First-principles data

## Ti2VO4 (space group C2/c)
r2SCAN+U results
modulus of elasticity in shear: 53 GPa
Young's modulus (Y): 144 GPa

## Ga2GeTe (space group I-42d)
DFT-PBEsol results
modulus of elasticity in shear: 30 GPa
Young's modulus (Y): 76 GPa

## Pd$_2$Fe (space group P$\bar{3}$m1)
DFT (r2SCAN) results
modulus of elasticity in shear: 62 GPa
Young's modulus (Y): 167 GPa

## AsSe$_2$ (space group C2)
r2SCAN+D4 results
modulus of elasticity in shear: 9 GPa
Young's modulus (Y): 22 GPa

## MgCu$_2$GeSe$_4$ (space group I$\bar{4}$2m)
r2SCAN+rVV10 results
modulus of elasticity in shear: 24 GPa
Young's modulus (Y): 65 GPa

## cobalt tellurite (CoTeO$_3$) (space group Pnma)
r2SCAN+U+rVV10 results
modulus of elasticity in shear: 57 GPa
Young's modulus (Y): 146 GPa

## aluminum antimonate (AlSbO$_4$) (space group Cmmm)
DFT (r2SCAN) results
modulus of elasticity in shear: 135 GPa
Young's modulus (Y): 337 GPa

## α-zinc thioaluminate
DFT (r2SCAN) results
modulus of elasticity in shear: 51 GPa
Young's modulus (Y): 129 GPa

## CuIr$_4$B$_3$ (space group Pmmm)
DFT (r2SCAN) results
modulus of elasticity in shear: 107 GPa
Young's modulus (Y): 286 GPa

## InLaS$_3$ (space group Pnma)
DFT (r2SCAN) results
modulus of elasticity in shear: 39 GPa
Young's modulus (Y): 100 GPa

## ScFe6Sn6 (space group P6/mmm)
DFT (r2SCAN) results
modulus of elasticity in shear: 65 GPa
Young's modulus (Y): 163 GPa

## AgOsGd₂ (space group P4/mmm)
DFT (r2SCAN) results
modulus of elasticity in shear: 36 GPa
Young's modulus (Y): 93 GPa

## SnIrEr (space group P$\bar{6}$2m)
DFT (r2SCAN) results
modulus of elasticity in shear: 48 GPa
Young's modulus (Y): 129 GPa

## V-phase Ni$_4$Ti$_4$Si$_7$
DFT (r2SCAN) results
modulus of elasticity in shear: 112 GPa
Young's modulus (Y): 279 GPa

## BiZr$_3$N (space group Cmcm)
DFT (r2SCAN) results
modulus of elasticity in shear: 53 GPa
Young's modulus (Y): 141 GPa

## pyrochlore Zr$_2$Tb$_2$O$_7$
DFT (r2SCAN) results
modulus of elasticity in shear: 98 GPa
Young's modulus (Y): 250 GPa